Task: estimate the B2GP-PLYP-D3(BJ)//ωB97X-D3(BJ) result for the gas-phase ion-pair formation e⁻ + GeCl(NMe2) → GeCl⁻ + NMe2⁺ (rearranged) + e⁻ (remark: not checked against measurements).
Answer: thermochemical threshold Eth(0 K) 7.90 eV

Task: estimate the DD-PBE0 on HSE06 geometries result for Zr on Hf's site next to interstitial H in monoclinic HfO2 in P21/c (charge 0, spin 1/2, about C1 symmetry, nucleus: O with 3 Hf at 2.13 to 2.21 Å and 1 Zr at 2.21 Å, 2.21 Å from the atom with the most spin) (remark: this charge is never the stable one).
Answer: isotropic ¹⁷O HFCC -0.98 MHz, A_dip(¹⁷O) (A∥ = A_iso + 2A_dip) -2.97 MHz, ¹⁷O nuclear quadrupole coupling e²Qq/h -0.88 MHz and atomic spin population (Voronoi partitioning) 0.038 electrons

Task: estimate the r²SCAN+rVV10 result for the reaction P-O + HCl → P-Cl + H-O of one molecule with one P-O bond in B- and P-doped silica glass with B:P:Si = 3:2:14 (simulated as Si28B6P4O75) (for cleavage of one typical 1.56 Å bond between the P under attack (bound to 4 O) and the departing O (bound to 1 P and 1 Si, bond angle 147°)) (remark: the glass is a bond-switching model).
Answer: zero-point correction ΔE_ZPE for the intact molecule adjacent to the bond before reaction (vs. isolated molecule and pristine glass) 0.07 eV and zero-point vibrational energy correction to the reaction energy (isolated molecule and bare glass as reactants) 0.13 eV

Task: estimate the hybrid DFT (HSE06) result for Al on Hf's site next to Ta on Hf's site in HfZrO4 in Pc (polar orthorhombic phase, Hf and Zr in alternate (001) planes, charge -1, spin 1/2, about C1 symmetry, nucleus: O with 1 Al at 2.05 Å, 2 Zr at 2.15 to 2.31 Å and 1 Ta at 2.26 Å, 2.26 Å from the atom with the most spin).
Answer: isotropic ¹⁷O HFCC -0.37 MHz, A_dip(¹⁷O) (A∥ = A_iso + 2A_dip) -4.14 MHz, ¹⁷O nuclear quadrupole coupling e²Qq/h -1.32 MHz, nuclear quadrupole coupling asymmetry η 0.25, atomic spin population (Voronoi partitioning) 0.037 electrons and atomic p spin population ρp (PAW sphere) 0.010 electrons

Task: estimate the RPBE ΔSCF on r²SCAN+rVV10 geometries result for a Hf atom (in a molecule with no bond to the surface; bonded to 4 O) of intact adsorbed Hf(OMe)4 on H/Ru(0001) (1 ML, fcc hollow) (at a coverage of 0.99/nm²) (remark: not checked against measurements; the hole is probably overscreened in this small cell; less sure for a transition metal in a compound).
Answer: core-level Hf 4f7/2 binding-energy shift (relative to Hf bonded to 4 O in gaseous Hf(OMe)4, after adding the adsorbate-free surface's work function) -0.45 eV

Task: estimate the DD-RSH-CAM result for Pd(Ti) in anatase (titanium(IV) oxide).
Answer: shortest Pd–O separation, defect charge +2 1.91 Å, off-center displacement of Pd (charge state +2) 0.05 Å, shortest Pd–O separation, defect charge +1 1.93 Å, off-center displacement of Pd (charge state +1) 0.02 Å, shortest Pd–O separation, defect charge 0 1.96 Å and off-center displacement of Pd (charge state 0) 0.00 Å

Task: estimate the HSE06 on r²SCAN geometries result for an O atom (bonded to 1 In and 3 Zn; 2.77 Å from the defect) at an O vacancy (charge 0; the missing O was bonded to 1 In and 2 Zn; nearest metals In at 1.2 Å, Zn at 1.8 Å, Zn at 1.8 Å, In at 3.4 Å and Zn at 3.5 Å) in amorphous In-Zn-O with In:Zn = 1:1 (remark: such values missed their lab check; a learned potential made the glass).
Answer: ¹⁷O quadrupole coupling C_Q (eQV_zz/h) 1.46 MHz

Task: estimate the ωB97M-V/SMD//B3LYP-D4 with no outer waters result for [Co(C2H5O7P2)(H2O)3] dissolved in water (octahedral, quintet, ligand bound by 1 alcohol O and 2 phosphoryl O, protonated at phosphoryl O ×2; ligand, in any protonation state: 1-hydroxyethane-1,1-diphosphonate) (remark: a ligand is largely a radical, so the oxidation state is only formal).
Answer: bond order (Wiberg) of Co with the ligand's alcohol O 0.20, minimum Wiberg bond index between Co and the ligand's phosphoryl O 0.17, max WBI(Co–O_phosphoryl) to the ligand 0.18 and WBI(Co–OH₂) 0.16